(010)-oriented HgMgS2 surface (space group Cm), terminated by HgMgS2 over HgMgS2, from the bulk band edges by r2SCAN meta-GGA => ionization potential 6.05 eV
CuZn2GaTe4 (space group I-42m), (001) surface, ending in half a plane of Zn over 2 Te, from the bulk band edges by r2SCAN+rVV10 => ionization potential 4.77 eV